DFT results

The Pt impurity on the (111) surface of Cu (Fm-3m, cubic) (surface: vicinal (332) (unreconstructed), step: B (close-packed, triangular microfacet), terrace width: 11.7 Å, coverage: 1 Pt/7.6 Å of step, configuration: step-attached adatom) was studied in PBEsol, where its height h above the ideal (unrelaxed) step edge equals -0.11 angstrom, its lateral distance from the unrelaxed step edge (positive towards the lower terrace) equals 2.08 angstrom and its d_min(Pt-Cu) equals 2.45 angstrom.
Within PBEsol, adsorbed O* on the (111) facet of Ir (Fm-3m, cubic) (stepped (332) slab, no reconstruction, step type: B (close-packed, triangular microfacet), terrace width: 12.5 Å, coverage: 1 O per 8.1 Å of step, site: fcc hollow at step, Ir coordination: 2 edge + 1 terrace) is found to have a height h above the ideal (unrelaxed) step edge of 1.27 angstrom, a lateral distance from the unrelaxed step edge (positive towards the lower terrace) of -0.77 angstrom and a d_min(O-Ir) of 2.04 angstrom.
The solute Al on the (111) surface of Rh (Fm-3m) (unreconstructed, with the B step (close-packed, with a triangular microfacet), on the vicinal (332) surface with terraces 12.3 Å wide, one Al per 8.0 Å of step, with Al attached to the step as an adatom) was studied in PBEsol, where its height h above the ideal (unrelaxed) step edge equals -0.23 angstrom, its lateral distance from the unrelaxed step edge (positive towards the lower terrace) equals 2.13 angstrom and its d_min(Al-Rh) equals 2.43 angstrom.
The solute In on the (111) surface of Co (Fm-3m) (unreconstructed, with the B step (close-packed, with a triangular microfacet), on the vicinal (332) surface with terraces 11.3 Å wide, one In per 7.3 Å of step, with In attached to the step as an adatom) was studied in PBEsol, where its height h above the ideal (unrelaxed) step edge equals 0.22 angstrom, its lateral distance from the unrelaxed step edge (positive towards the lower terrace) equals 2.30 angstrom and its d_min(In-Co) equals 2.64 angstrom.